HSE06 on r2SCAN+rVV10 geometries run on ZrO2 (polar orthorhombic Pca2₁) doped with Sc on 6.25% of the cation sublattice and charge-balanced by vacancies on 1.56% of O sites, lattice-matched to the polar phase's (111) plane under 0% biaxial strain, own minimum-energy orientation, cation disorder from a single Zr30Sc2O63 SQS (remark: not checked against measurements) finished: calculated bandgap energy (counting any defect levels) = 4.9 eV
HSE06 on r2SCAN+rVV10 geometries run on Hf0.5Zr0.5O2 (polar orthorhombic Pca2₁) doped with Er on 6.25% of the cation sublattice and charge-balanced by vacancies on 1.56% of O sites, (111) thin film under +2% biaxial strain, one quasirandom Hf15Zr15Er2O63 supercell (remark: not checked against measurements; 4f levels left out) finished: calculated bandgap energy (counting any defect levels) = 5.0 eV
rev-vdW-DF2 run on bare anatase TiO2(101), ordered monolayer of the thiol C12H23F3S (R-SH → RS* + H*, R = 12,12,12-trifluorododecyl, H* on a surface anion), 2.58 molecules per nm², 1 per cell (remark: this kind of calculation missed its lab check; protons moved, so the layer isn't quite the equation's product) finished: monolayer thickness (top atom of the uncoated surface to top atom of the molecules, excluding H) = 9.6 Å
optB86b-vdW run on parallel bilayer of boron phosphide on WS2 midway between AbA Bc and AbA Ca stacking, stacking listed bottom to top, anions in uppercase, layers strained to a common in-plane lattice constant (remark: not checked against measurements; sensitive to the choice of valence shells) finished: energy relative to AbA Bc stacking = 27.20 meV per unit cell, spacing of the atomic planes bounding the van der Waals gap = 3.466 Å
LC-ωPBE-D3(BJ)/SMD//B3LYP-D4 run on aqueous cleavage of the B-O bond of B(OH)2-OSi(OH)3 (a cluster model of borosilicate glass) by OH⁻ with N(CH3)4⁺, 3 additional explicit water molecules, 1 M preassociated etchant, associative pathway (remark: this method missed its lab check; the change with temperature is unreliable) finished: log10 k (Eyring, per bond, k in s⁻¹, 80 °C, 1 M preassociated etchant) = 7.3
r2SCAN+rVV10 run on 5-atom Pd cluster on the Co(0001) surface, most favorable adsorption geometry found, cluster unreacted with the surface (remark: this method missed its lab check; a larger cell may hold a lower, longer shape) finished: average adatom–adatom binding energy per atom of the cluster, isolated-adatom reference (positive = attractive) = 0.35 eV, E_detach (one atom to an isolated adatom) = 0.63 eV, mean adsorption energy per atom relative to free atoms (positive = exothermic) = 4.24 eV, energy cost of dividing into two surface-bound clusters with 3 and 2 atoms = 0.63 eV
r²SCAN run on cubic TiC in Fm-3m, diffusion of interstitial boron, highest saddle point along the three-dimensional migration path, B with 2 C in its first coordination shell finished: shortest boron-carbon distance = 1.46 Å, separation of the boron atom from the closest ideal B-neighboring carbon lattice site = 1.53 Å, B jump distance = 2.17 Å
binary-encounter-Bethe (BEB) theory on Hartree-Fock orbitals with an ωB97M-V threshold run on gaseous CHCl2I, name: dichloroiodomethane (remark: not checked against measurements) finished: electron collisional ionisation rate coefficient in a Maxwellian plasma with kT_e = 2 eV = 4.1e-16 m³/s, electron collisional ionisation rate coefficient in a Maxwellian plasma with kT_e = 3 eV = 3.3e-15 m³/s, electron collisional ionisation rate coefficient in a Maxwellian plasma with kT_e = 5 eV = 2e-14 m³/s, electron collisional ionisation rate coefficient in a Maxwellian plasma with kT_e = 10 eV = 1e-13 m³/s
HSE06 run on alpha-Al2O3 in R-3c, interstitial Fe (remark: a lower state may be missing; this method missed its lab check on levels) finished: ZPL of the conduction-band-to-defect transition (initial charge state +3) = 6.18 eV, Franck–Condon shift for electron capture at charge +3 = 1.14 eV, avg. phonon energy (e⁻ capture at q = +3) = 92 meV, lower bound on the HR factor for electron capture at charge +3 = 12.4, classical energy barrier to non-radiative electron capture by the defect in charge state +3 = 5.59 eV, vertical emission energy for radiative electron capture by the +3 state = 5.04 eV
r²SCAN run on antipolar o-HfO2 (Pbca) with 3.12% Ca cation substitution compensated by 1.56% vacancies on the O sublattice, 0 GPa, Hf31CaO63 quasirandom supercell, single configuration (remark: not checked against measurements) finished: short lattice constant of the pseudocubic cell = 5.011 Å, b_pc (a_pc ≤ b_pc ≤ c_pc) = 5.084 Å, longest edge of the pseudocubic cell = 5.236 Å
r²SCAN run on P at the (20-21)[1-210] symmetric tilt boundary in hexagonal close-packed Ru, solute coverage 1.39 atoms/nm² (remark: this method missed its lab check) finished: impurity segregation energy at its preferred segregation site, relative to its preferred site in bulk ruthenium (negative if bound) = -1.37 eV
r2SCAN+rVV10 run on TiO2:Ge (α-PbO2 structure, 1 Ge_Ti in the 8-f.u. cell), C2 space group, no applied stress (remark: not checked against measurements; the α-PbO2-type cell's phonons weren't tested) finished: average length of the bonds to titanium = 1.941 Å, effective coordination number (ECN) of titanium = 5.6, average length of the bonds to germanium = 1.899 Å, effective coordination number (ECN) of germanium = 5.9
TASK on r2SCAN+rVV10 geometries run on 2H-MoSe2 (P63/mmc) with a substitutional Re_Mo density of 5.0×10²⁰ cm⁻³ (3.12% of the Mo sublattice), bulk layered compound, periodic impurities in the neutral charge state, lattice vectors from r2SCAN+rVV10 before doping, SOC off (remark: not checked against measurements; its carriers are neither clearly free nor bound) finished: calculated average majority-spin in-gap impurity band energy relative to the VBM = 1.19 eV, calculated low-energy edge of the spin-majority impurity band (IB) in the forbidden gap, measured from the VB top = 1.08 eV, calculated E_top − E_VBM of the majority-spin in-gap impurity band = 1.35 eV, fractional occupancy f of the majority-spin impurity band within the gap = 65 %, Re contribution to the majority-spin impurity band in the band gap = 23 %, contribution of the atoms neighboring Re to the majority-spin in-gap impurity band = 7 %
r2SCAN+rVV10//rev-vdW-DF2 run on AlI* + H* → Al* + HI* on Al/Sc-terminated Al3Sc(111) (remark: this method puts whole depositions too far uphill) finished: ΔE_rxn (species adsorbed separately) = 1.80 eV
ωB97X-D3(BJ) run on gaseous ScCl3(SMe2), name: trichloro(dimethyl sulfide)scandium finished: zero-point vibrational energy = 2.234 eV
LDA run on wurtzite AlN with 16.7% Mg and 8.33% Ta on the cation sublattice, (0001) thin film under 0% biaxial strain, one quasirandom Al36Mg8Ta4N48 supercell (remark: the same calculation in r2SCAN+rVV10 missed its lab check) finished: ion-clamped dielectric constant perpendicular to c = 4.91, ε∞ (E ∥ c) = 5.21
HSE06 run on 4H-SiC in P63mc, interstitial Ta, net spin 0 μB at charge +1 and 1 μB at charge 0 (remark: a lower electronic state was found; such energies were too low in their lab check) finished: classical (Franck-Condon) emission energy for radiative electron capture at charge +1 = 0.32 eV, vertical photoionisation energy for electron release from charge state 0 = 1.33 eV, vertical PL energy, valence band hole captured by the defect at q = 0 = 1.81 eV, vertical photoionisation energy for hole release from charge state +1 = 2.82 eV
r2SCAN molecular dynamics run on initially bare Si(100), with buckled dimers (p(2×2)), then modified (added F: 10.2 per nm²), recoil ejection of SiF2 from the surface, kick along the outward normal to the group SiF2 as a whole, which has 2 Si-Si bonds to the surface and whose Si lies 1.49 Å below the highest atom, 1.18 nm² cell at 0 K, one trajectory after a recoil of 5.413 eV finished: max. displacement in the slab as the SiF2 group gets clear = 1.21 Å
rev-vdW-DF2//r2SCAN+rVV10 run on clean C54-TiSi2(001), reaction Hf(NEtMe)4 → C12H31HfN4* + H* (by C-H scission, with further changes of bonds; Hf(NEtMe)4 = tetrakis(ethylmethylamido)hafnium), cell footprint 1.57 nm² (remark: not checked against measurements; other bonds change too; the slab has a lower form) finished: E(adsorbed products) − E(separated reactants) = -2.22 eV
BEEF-vdW on rev-vdW-DF2 geometries run on pristine W(110), ordered monolayer of the amine C12H27N (R-NH2 → RNH2*, R = dodecyl) (remark: not checked against measurements; a small difference, which magnifies errors) finished: differential reaction energy per molecule from 3.54 to 4.04 molecules/nm² (negative = favorable) = -0.6 eV, differential reaction energy per molecule from 4.04 to 4.72 molecules/nm² (negative = favorable) = -2.6 eV
ωB97M-V//r2SCAN+rVV10 run on Ge(100)-(2×1) with 0.5 ML OH and 0.5 ML H, one of each per dimer, every OH on the same side of the dimer row, reaction O-H* + Ti(OiPr)4 → O-Ti(OiPr)3* + iPrOH (first ligand exchange), cell cross-section 1.28 nm² parallel to the surface (remark: r2SCAN+rVV10 missed its lab check on barriers; crowded by its periodic images) finished: surface reaction barrier from the adsorbed reactant, E_act = 0.42 eV, saddle-point energy relative to the separated reactants = -0.93 eV, reverse reaction barrier relative to the adsorbed product state = 0.52 eV
CCSD(T) with measured sublimation enthalpies and rev-vdW-DF2's formation energy of the solid run on reaction 2 Al(CH3CH(CH2)CH3)3(g) + 1/2 [RhCl(CO)2]2(g) → RhAl(s) + Al(CH3CH(CH2)CH3)2Cl(g) + 4 CH3C(CH2)CH3(g) + 2 CO(g) + 2 H2(g) finished: enthalpy of reaction at 298 K = 0.04 eV
harmonic transition-state theory on optB88-vdW//rev-vdW-DF2 run on fragmentation of adsorbed Al(CH3)ClI into AlClI and CH3 adspecies on Al-terminated Al3Ti(110) (remark: the same calculation in rev-vdW-DF2 missed its lab check on barriers) finished: log10(k_f/s⁻¹) at 200 °C = 8.5, log10(k_f/s⁻¹) at 300 °C = 9.1, log10(k_f/s⁻¹) at 400 °C = 9.6, log₁₀(k_−1/s⁻¹), reverse step, per site with θ = 1 for each reacting adsorbate, T = 300 °C = 11.2, log10 of the reaction probability per gas-surface collision at 300 °C = 0.0
RPBE//rev-vdW-DF2 run on CH3 adsorbed on Si-terminated HfSi(210) (axes b < c < a) (remark: the same calculation in rev-vdW-DF2 missed its lab check on binding energies) finished: ΔG_ads (harmonic approximation, 200 °C, 10 Pa) = -0.06 eV, ΔG_ads (harmonic approximation, 300 °C, 10 Pa) = 0.19 eV, ΔG_ads (harmonic approximation, 400 °C, 10 Pa) = 0.43 eV
r2SCAN ΔSCF run on HfZrO4 in Pc, interstitial H, polar orthorhombic phase, Hf and Zr in alternate (001) planes, charge -1, atom: Hf with 1 H at 2.02 Å and 7 O at 2.07 to 2.40 Å, 2.0 Å from the defect (remark: such values missed their lab check, which had only other elements; the frozen core may make Hf's shifts 10 to 20% too large) finished: ΔE_B(Hf 4f) relative to the perfect crystal = -0.26 eV, Hf 4f initial-state CLS vs. defect-free bulk = -0.11 eV, core-hole screening component of the hafnium 4f XPS chemical shift vs. the defect-free crystal = -0.15 eV
ωB97X-D3(BJ) run on gas-phase Pt(CH3)2(CO) + Si2H6 → Pt(SiH3)2(CH3)2(CO) oxidative addition transition state, on the singlet potential energy surface finished: imaginary frequency ν‡ (absolute value) = 351 cm^-1, Hirshfeld group charge Q of the atoms originating from the first reactant = 0.05 e
PBEsol run on tetragonal LaSi2 in I41/amd, off-center C on the Si site (remark: not checked against measurements; a host atom left its site as it relaxed) finished: relative formation energy of C (most stable site = 0) under extreme La-rich conditions, at which a native defect forms at no energy cost = 0.00 eV, relative formation energy of C (most stable site = 0) under extreme Si-rich conditions, at which a native defect forms at no energy cost = 0.74 eV, formation energy above that of the most favorable C site, for chemical potentials at the middle of their allowed range = 0.01 eV
RPBE//rev-vdW-DF2 run on SiF2 on the Ru/Si-terminated CsCl-type RuSi(110) surface (remark: the same calculation in rev-vdW-DF2 missed its lab check on binding energies) finished: ΔG_ads (harmonic approximation, 200 °C, 10 Pa) = -0.54 eV, ΔG_ads (harmonic approximation, 300 °C, 10 Pa) = -0.29 eV, ΔG_ads (harmonic approximation, 400 °C, 10 Pa) = -0.04 eV
r2SCAN+rVV10 on r2SCAN geometries run on single Al atom inserted into an amorphous SiCN:H network with 39 at.% H, averaged over the lowest-energy site in each cell (remark: not checked against measurements; the glass is a bond-switching model; charge or spin leaves the guest in some cells) finished: ε(1+/0) − E_v = 2.41 eV
r²SCAN run on beta-Ga2O3, gallium-site tungsten, lowest-energy structure taken separately for each charge (remark: the supercell may bias an open shell's anisotropy; not checked against measurements) finished: change in formation energy per unit tensile biaxial strain in the (001) plane for charge state +1 with the Fermi level at the valence band maximum = -94 meV/%, rate of change of formation energy with axial tensile strain, stress applied along [100] only, charge +1, electron chemical potential at the valence band maximum = -3 meV/%
rev-vdW-DF2 run on adsorbed RhF on Rh(111) with preadsorbed AlF at 9.9 per nm², 1.01 nm² of surface per periodic cell (remark: the layer rearranges into a higher form than its reference, and a lower one may exist; an adsorbed state may be short-lived) finished: total net Bader charge summed over the adsorbate atoms = -1.71 e, change in work function due to adsorption = 0.73 eV, maximum harmonic vibrational wavenumber of the adsorbate = 515 cm^-1
PBE0-D3(BJ)/SMD//B3LYP-D4 run on Si-N bond breaking by HF(aq) plus H3O⁺(aq) in SiCN modeled as a Si(CH3)(OH)2-NHSiH3 cluster, 3 additional explicit water molecules, 1 M preassociated etchant, associative pathway (remark: this method missed its lab check; ωB97M-V's Si-N barriers are far below those from measured etch rates) finished: overall free-energy barrier ΔG‡ (25 °C, largest climb from the reactants or any earlier minimum) = 25.5 kJ/mol, log10 k (Eyring, per bond, k in s⁻¹, 25 °C, 1 M preassociated etchant) = 8.3